Computed values

Formula & Space group & Case & experiment & Theory & Remark & Result \\
\hline
TiHf$_2$N(010) slab & #65 & - & - & r²SCAN & - & work function 3.40 eV \\
CdSe (cadmium selenide) & #186 & - & CdSe (wurtzite, P63mc): thermal conductivity = 0.09 W/(cm K) (300 K) & Boltzmann equation in the hybrid HSE06 & - & ratio of the best direction's lattice thermal conductivity to the worst's at 300 K by the Boltzmann equation in HSE06 1.20; lattice thermal conductivity in its worst direction at 300 K by the Boltzmann equation in HSE06 6.37 W/(m K); mean width of the phonons, as a share of their frequency, in HSE06 at 300 K 2.8 %; mean lattice thermal conductivity at 300 K by the Boltzmann equation in HSE06 7.20 W/(m K) \\
AlFe$_4$Y(110) slab & #216 & - & - & r²SCAN & - & surface energy 1.68 J/m2 \\
Mg3CdS4 & Pmn21 & - & - & HSE & - & energy of formation -1.38 eV/atom \\
Zn$_2$SnO$_4$ (zinc orthostannate) & #148 & - & - & HSE & - & energy of formation -1.48 eV/atom \\
Cu4SnGe & P-6m2 & - & - & r²SCAN & - & density 8.49 g/cm³; energy above competing phases 214 meV/atom; cohesive energy 3.57 eV/atom; states at Fermi level 0.29 per eV per atom \\
ZnGeAsP & #24 & - & - & r2SCAN+rVV10 & - & lattice thermal conductivity in its best direction at 300 K by the Boltzmann equation in r2SCAN 24.43 W/(m K) \\
Ga$_4$Th$_3$ & #71 & - & - & r²SCAN & - & energy of formation -0.67 eV/atom \\
Hf2Al4C5 & R-3m & (0001) surface & - & r²SCAN & - & work function 4.14 eV \\
B1 strontium oxide & - & - & - & MPB, on r2SCAN with the gap of HSE06 & - & shortest wavelength at which a waveguide's dispersion is anomalous 677 nm \\
AgAlBr$_4$ (silver tetrabromoaluminate) & #112 & - & - & HSE06, with r2SCAN's spin-orbit correction & - & calculated band gap in the photodiode 4.36 eV \\
Cu$_2$AgPS$_4$(001) slab & #121 & - & - & r²SCAN & - & surface energy 0.36 J/m2 \\
Heusler AlVCo$_2$ & - & temperature: 300 & - & r²SCAN & without scattering by electrons or spins; metallic, and in good metals electrons carry most of the heat; the lattice part leaves out scattering by electrons, so may be too high & lattice thermal conductivity in its best direction at 300 K by the Boltzmann equation in r2SCAN 40.53 W/(m K); mean lattice thermal conductivity with one isotope of each element at 300 K by the Boltzmann equation in r2SCAN 40.54 W/(m K); lattice thermal conductivity along a at 300 K by the Boltzmann equation in r2SCAN 40.53 W/(m K); lattice thermal conductivity along b at 300 K by the Boltzmann equation in r2SCAN 40.53 W/(m K); lattice thermal conductivity along c at 300 K by the Boltzmann equation in r2SCAN 40.53 W/(m K) \\
Ga$_3$Fe$_2$Mn & #123 & double counting: fixed, bands: r2scan, kelvin: 600 & - & r2SCAN+DMFT at 600 K with a fixed double counting, paramagnetic, with an assumed rate for phonons & - & resistivity at 600 K by DMFT 156 μΩ cm; paramagnet's Seebeck coefficient at 600 K by DMFT -4 μV/K \\
GaAsSe$_3$(010) slab & #36 & - & - & r2SCAN+rVV10 & - & ionization energy 5.39 eV \\
ScCrO3 & Pnma & temperature: 300 & - & HSE & - & share of the heat-carrying phonons' scattering that is by four-phonon collisions at 300 K by the Boltzmann equation in HSE06 14.8 %; free path beyond which half of the heat is carried at 300 K by the Boltzmann equation in HSE06 19.2 nm \\
InAu$_4$Sb$_3$ & #65 & - & - & r2SCAN+rVV10 & - & shear modulus 21 GPa; Young's modulus 59 GPa \\
Ni2(TeO3)Cl2 & P21/m & - & - & r2SCAN+U+rVV10 & - & shear modulus 27 GPa; Young's modulus 71 GPa \\
CoSrBaN$_2$ & #12 & - & - & HSE & - & calculated band gap 1.51 eV \\
double perovskite calcium orthotellurate & - & - & - & HSE & - & electronic permittivity 3.27; lowest optical vibration at Γ 100 cm⁻¹; highest vibration at Γ, with the longitudinal shift 763 cm⁻¹ \\
GaAl2N3 & Cm & - & - & Boltzmann equation in r2SCAN & - & mean lattice thermal conductivity at 300 K by the Boltzmann equation in r2SCAN 129.20 W/(m K); lattice thermal conductivity in its worst direction at 300 K by the Boltzmann equation in r2SCAN 105.80 W/(m K); ratio of the best direction's lattice thermal conductivity to the worst's at 300 K by the Boltzmann equation in r2SCAN 1.47; mean width of the phonons, as a share of their frequency, at 300 K by the Boltzmann equation in r2SCAN 0.27 %; share of the lattice thermal conductivity that is tunnelling between modes at 300 K by the Boltzmann equation in r2SCAN 0.10 % \\
WMo3 & Fm-3m & - & - & r2SCAN, for the best-conducting or the mean polarisation & above a zero of ε1 at 1.52 eV that is too damped to count & energy of the lowest plasmon for the best-conducting or the mean polarisation 10.89 eV \\
Zn$_2$Au$_4$Y$_3$(111) slab & #38 & - & - & r2SCAN+rVV10 & - & surface energy 1.44 J/m2 \\
LaMgBi2 & P4/nmm & - & - & r2SCAN+rVV10 & - & energy of formation -0.75 eV/atom \\